Simulation summary

crystal	space group	case	method	remark	result
rutile TiO2	P42/mnm	Ga on Ti's site, net spin 2 μB at charge +1 and 1 μB at charge 0	DD-r²SCAN	depends on the cell's size; the host also self-traps holes; such values missed their lab check	vertical absorption energy for exciting a valence band electron to the defect at charge +1 1.72 eV
ordered Hf₀.₅Zr₀.₅O₂	Pc	Cr_Hf, total magnetic moment 1 μB for q = +1 and 2 μB for q = 0	r²SCAN	the host also self-traps holes; such energies were too low in their lab check	vertical absorption energy for exciting a valence band electron to the defect at charge +1 1.86 eV
hexagonal La2O3	P-3m1	Ni on La's site, net spin 2 μB at charge -1 and 1 μB at charge -2, in a metastable form at charge -2	HISS	it has rearranged away from the named sites; such values missed their lab check	vertical excitation energy from the defect level to the CBM, initial charge state -2 3.22 eV
baddeleyite-type HfO₂	-	Sr_Hf-Liᵢ complex, total magnetic moment 1 μB for q = +2 and 0 μB for q = +1	HSE	the host also self-traps holes; such energies were too low in their lab check	vertical absorption energy for exciting a valence band electron to the defect at charge +2 1.68 eV